First-principles data

[r2SCAN+D4] Na5Cl4Br in C2/m: calculated smallest direct gap = 5.408 eV